First-principles data

substitutional Mn on Si sites at the (112)[1-10] symmetric tilt grain boundary of C11b-MoSi2, one solute atom per 0.82 nm² | DFT-r2SCAN (remark: not checked against measurements; the solute relaxes over 1 Å off that site) | lowest segregation energy, referenced to a substitutional site in bulk MoSi2 (negative values favour segregation) -0.67 eV